- EtOH adsorbed on bare monoclinic ZrO2(-111), coverage 0.75 per nm², intact: r2SCAN+rVV10 deformation energy of the surface 0.41 eV, energy cost of distorting the adsorbate from its free geometry to its adsorbed geometry 0.17 eV, interaction energy of the strained adsorbate and surface in the distortion/interaction analysis -2.08 eV, non-local van der Waals contribution to the adsorption energy -0.29 eV
- loss of one B atom from adsorbed BBB to the Mo(321) surface, leaving B2* and B*: r2SCAN+rVV10//rev-vdW-DF2 (remark: not checked against measurements) ΔrE for separately adsorbed species 0.54 eV
- an isolated pair of neutral Co and Kr atoms, lowest electronic state found, the interaction energy over the bare nuclei's repulsion: scalar-relativistic r2SCAN (remark: not checked against measurements; r2SCAN's free Co atom has a configuration that isn't the lowest in CCSD(T)) screening function at an interatomic distance of 1.5 Å 0.00125, screening function at an interatomic distance of 1.6 Å 0.000855, screening function at an interatomic distance of 1.8 Å 0.000406, screening function at an interatomic distance of 2 Å 0.000192, screening function at an interatomic distance of 2.2 Å 7.76e-05, screening function at an interatomic distance of 2.4 Å 2.76e-05
- Rh (space group Fm-3m), platinum replacing rhodium at the 60-degree (1/2)⟨110⟩ dislocation, Burgers vector 1/2⟨110⟩, line along ⟨110⟩, glide plane (111), one defect per 8.0 Å of line: GGA-PBEsol distance between Pt and its closest neighboring atom at the core 2.61 angstrom, Löwdin charge on Pt at the dislocation core 0.26 e, separation between the most favourable binding site and the centre of the dislocation core 5.4 angstrom, excess Voronoi volume of its most stable site in the clean dislocation core 7.0 %
- Pt(111) + 0.9 Cl nm⁻² (terrace), etch step *PtCl2 + *Cl → PtCl3(g) (the Pt is an adatom, and takes Cl from the terrace), 1.07 nm² cell: rev-vdW-DF2//r2SCAN+rVV10 (remark: not checked against measurements; a higher saddle may lie on the way; its electronic state is in doubt) ΔE‡ 0.51 eV, energy barrier of the back reaction from the adsorbed products 0.52 eV
- Li_i in a-SiCN:H ([H] = 39 at.%), charge +1, mean over cells: r²SCAN (remark: not checked against measurements; the glass is a bond-switching model) barrier to diffuse 10 Å from its lowest-energy site 1.07 eV
- F⁻ formation from gaseous SiOF2 by electron-induced ion-pair dissociation, leaving SiOF⁺: r2SCAN-D4//ωB97X-D3(BJ) (remark: not checked against measurements) Eth (thermochemical, 0 K) 12.97 eV
- reaction HCl* → Cl* + H* on Si-terminated C54-TiSi2(111) precovered with 8.8 Si per nm², 1.36 nm² cell: r2SCAN+rVV10//rev-vdW-DF2 (remark: the same calculation in rev-vdW-DF2 missed its lab check on clean surfaces' barriers) forward barrier Ea,fwd, referenced to the adsorbed reactant 0.39 eV, reverse barrier referenced to the products adsorbed separately 1.53 eV, apparent activation barrier, referenced to the gas-phase reactant 0.15 eV, transition-state destabilisation relative to the clean surface, both energies referenced to the gas (positive = less stable) 0.30 eV
- amorphous phase of In-Ga-Zn-O with 4:1:1 cation stoichiometry, O vacancy holding one H (charge +1): r²SCAN (remark: not checked against measurements; a learned potential made the glass; without the cell's charged background, about 0.2 eV higher per unit of positive charge; with the core hole its sign may differ; some sites include a lasting rearrangement of the glass) initial-state O 1s core-level shift (CLS) in binding energy versus the same atoms in the pristine host, averaged first over O within a 4 Å radius of the defect and then over 12 defect sites 0.16 eV, initial-state O 1s binding energy shift (averaged over O atoms within 4 Å of the defect, relative to the same atoms in the defect-free structure, minimum of 12 sites) 0.00 eV, maximum over 12 defect sites of the mean initial-state O 1s core-level binding-energy shift of O atoms within 4 Å of the defect, relative to the same atoms without the defect 0.27 eV
- Σ13 (431)/[-111] symmetric tilt CSL boundary in an fcc Ag bicrystal: RPBE (remark: the same calculation in r2SCAN missed its lab check) GB energy 0.428 J m⁻²
- first intermediate in the aqueous cleavage of the Si-Si bond of Si(SiH3)2(OH)-SiH3 (a cluster model of silicon) by HF2⁻, 4 further explicit waters, etchant at 1 mol/L, associative path; at this point: adduct: ωB97M-V/SMD//B3LYP-D4 Si-Si WBO (bond to leaving group) 0.95, net atomic charge of the silicon centre from intrinsic atomic orbitals 0.58 e, intrinsic atomic orbital (IAO) charge of the departing silicon 0.36 e, new-bond Si–F Wiberg index 0.35
- O adatoms on the Si-terminated (011) surface of IrSi (axes b < a < c), 1.57 nm² cell: r2SCAN+rVV10//rev-vdW-DF2 (remark: not checked against measurements; the surface itself rearranges; may be far too high, as forms that rebuild the surface were set aside) mean formation energy per adsorbate at 14.0 per nm², against O2(g) -2.48 eV, mean formation energy per adsorbate at 14.6 per nm², against O2(g) -2.39 eV